Relaxed structures from a DFT study of these cases:
- an In vacancy with added 2 H near the interface of amorphous Al2O3 on bixbyite In2O3(001)
- an In vacancy near the interface of amorphous Al2O3 on bixbyite In2O3(001)

They can include metastable forms and reference structures, such as a clean host or a free molecule. Learned potentials proposed many of the starting structures, and made any amorphous part.

A periodic cell (Al44H2In47O138, charge +1, net moment 2 μB), relaxed in HSE06:
231
Lattice="10.1571 0 0 0 10.1571 0 0 0 26.5713" pbc="T T T"
O 6.449 3.999 0.174
O 1.954 4.51 0.266
O 3.874 9.498 0.362
In 2.686 7.789 0.948
In 7.874 2.696 1.116
In 0.087 4.965 1.075
In 7.612 7.766 1.139
In 0.215 9.844 1.069
In 5.296 0.584 1.243
In 2.714 2.8 1.236
In 5.357 5.441 1.268
O 9.316 1.246 2.099
O 1.195 6.436 2.148
O 6.318 9.104 2.13
O 4.193 4.057 2.249
O 4.01 6.803 2.332
O 1.715 9.177 2.415
O 8.748 4.139 2.483
O 6.802 6.353 2.526
O 9.075 8.668 2.478
O 3.666 1.355 2.55
O 6.498 1.738 2.63
O 1.381 3.635 2.688
In 7.825 0.131 3.316
In 2.652 5.253 3.313
In 0.482 7.767 3.642
In 9.98 2.683 3.67
In 5.528 7.775 3.655
In 4.912 2.688 3.759
In 2.663 0.174 3.978
In 7.805 5.234 4.05
O 4.015 8.748 4.742
O 1.349 1.719 4.844
O 6.446 3.692 4.815
O 9.117 6.812 4.825
O 8.745 1.285 4.854
O 3.656 4.148 4.927
O 1.735 6.365 4.885
O 6.796 9.197 4.856
O 6.337 6.446 5.228
O 1.258 9.127 5.197
O 4.091 1.351 5.283
O 9.213 4.043 5.269
In 0.151 0.507 6.195
In 2.68 2.716 6.233
In 7.771 2.699 6.206
In 5.238 4.907 6.217
In 0.162 5.596 6.223
In 2.688 7.808 6.18
In 7.754 7.776 6.205
In 5.231 9.977 6.188
O 6.333 1.37 7.17
O 4.136 6.474 7.162
O 9.183 9.127 7.151
O 1.269 4.075 7.26
O 6.796 4.128 7.547
O 3.657 9.212 7.536
O 1.696 1.301 7.6
O 9.1 1.709 7.608
O 8.758 6.379 7.611
O 1.357 6.854 7.625
O 6.418 8.756 7.617
O 4.019 3.687 7.685
In 2.728 5.325 8.343
In 7.749 0.166 8.372
In 4.896 7.802 8.747
In 9.973 7.849 8.714
In 0.433 2.69 8.758
In 5.577 2.712 8.752
In 2.684 0.164 9.082
In 7.823 5.191 9.096
O 9.091 3.643 9.825
O 6.48 6.806 9.834
O 6.777 1.261 9.915
O 4.027 1.718 9.913
O 1.913 4.018 9.915
O 3.657 6.39 9.929
O 1.332 8.786 9.877
O 8.728 9.236 9.921
O 6.374 4.051 10.303
O 4.092 9.147 10.308
O 1.257 1.389 10.373
O 9.279 6.533 10.384
H 10.013 6.297 10.985
In 7.814 2.664 11.201
In 5.215 0.521 11.302
In 5.268 5.599 11.259
In 2.67 7.813 11.286
In 7.709 7.837 11.282
In 0.126 10.007 11.308
In 2.737 2.591 11.374
O 4.088 4.053 12.147
H 9.313 4.575 12.072
O 6.284 9.145 12.238
O 1.249 6.436 12.328
O 9.167 1.383 12.395
O 6.428 1.832 12.606
O 6.83 6.358 12.599
O 4.077 6.895 12.643
O 9.092 8.789 12.63
O 1.685 9.214 12.646
O 8.73 4.089 12.666
O 3.631 1.299 12.857
O 1.425 3.501 12.952
In 7.656 0.135 13.439
In 2.754 5.366 13.362
In 0.398 7.727 13.767
In 4.926 2.741 13.852
In 5.521 7.749 13.938
In 9.887 2.629 14.031
In 7.843 5.355 14.199
In 2.561 0.031 14.297
O 3.727 4.192 14.765
O 8.913 7.005 14.861
O 6.988 8.953 14.883
O 4.17 9.033 14.984
O 1.049 1.368 15.091
O 6.702 3.567 15.087
O 8.653 1.137 15.21
O 5.781 1.231 15.188
O 6.062 6.115 15.242
O 2.153 6.274 15.248
O 9.316 4.178 15.314
O 1.098 8.872 15.428
Al 7.21 1.991 15.808
Al 8.011 8.082 15.964
Al 0.016 0.127 16.124
Al 4.772 0.12 16.092
O 3.325 1.131 16.245
Al 6.026 4.731 16.284
Al 3.024 4.897 16.268
O 1.564 3.837 16.404
Al 1.919 2.071 16.745
Al 0.031 4.752 16.727
Al 1.661 7.263 16.679
O 9.141 9.056 16.939
O 4.605 4.071 17.09
O 0.092 6.481 17.184
O 7.46 4.862 17.399
O 7.065 7.583 17.352
O 0.644 1.053 17.544
O 7.274 2.057 17.561
O 2.826 6.082 17.635
O 5.578 9.884 17.579
O 1.458 8.475 18.021
O 9.751 3.914 18.313
Al 7.989 3.451 18.434
Al 7.599 6.311 18.41
Al 9.866 8.13 18.384
O 2.448 2.772 18.457
Al 4.167 3.197 18.562
Al 5.854 8.28 18.582
Al 6.494 0.804 18.73
O 4.136 7.972 18.954
Al 0.761 0.698 19.292
Al 2.604 8.702 19.349
O 4.996 1.802 19.372
Al 1.094 3.584 19.353
Al 3.336 6.199 19.394
O 6.217 6.591 19.401
O 8.907 6.946 19.454
O 4.29 4.562 19.65
O 6.816 9.4 19.599
O 9.742 9.531 19.615
O 6.926 3.909 19.727
O 2.46 0.253 19.763
O 7.709 1.447 20.032
O 0.302 2.191 20.169
O 1.883 4.883 20.235
O 2.112 7.321 20.304
Al 5.944 5.321 20.604
Al 8.236 9.834 20.663
Al 3.935 1.015 20.781
Al 6.495 2.573 20.927
O 4.289 6.26 21.212
Al 8.573 6.784 21.265
Al 3.699 4.244 21.418
O 3.103 2.482 21.506
Al 9.275 2.27 21.575
Al 1.674 6.164 21.645
O 5.539 1.234 21.736
O 7.314 5.679 21.737
O 5.454 3.95 21.791
O 7.902 8.374 21.799
O 3.747 9.502 21.779
O 9.182 0.539 22.015
O 10.063 6.119 22.002
O 7.768 2.951 22.109
Al 3.996 7.719 22.196
O 0.157 3.395 22.502
O 2.495 4.678 22.676
Al 1.835 2.865 22.815
O 1.504 0.981 22.949
O 2.412 7.354 22.868
Al 6.952 4.246 23.091
Al 2.947 0.004 23.209
Al 6.948 8.311 23.343
Al 0.017 0.089 23.406
Al 9.979 4.961 23.404
Al 5.737 1.202 23.483
O 5.232 7.739 23.485
O 0.129 8.587 23.963
O 6.908 10.037 23.982
O 4.118 0.933 24.129
O 6.173 2.743 24.173
O 8.449 4.697 24.166
O 6.141 5.397 24.183
O 7.963 7.411 24.442
Al 1.774 7.714 24.545
O 1.656 3.167 24.595
O 0.877 5.884 24.562
O 2.511 9.362 24.664
O 9.501 1.068 24.783
Al 4.843 6.363 24.898
Al 2.333 4.876 25.158
Al 7.512 5.836 25.245
O 4.113 4.599 25.296
Al 7.936 0.363 25.377
Al 9.468 7.799 25.402
O 3.151 6.827 25.467
Al 0.476 2.267 25.578
Al 5.271 3.284 25.581
Al 3.234 0.489 25.755
O 6.039 6.731 26.298
O 0.893 8.092 26.337
O 8.628 9.166 26.32
O 4.222 2.021 26.439
O 1.597 1.188 26.535
O 6.957 1.171 26.529
O 8.804 6.361 26.542
O 9.591 3.233 26.567
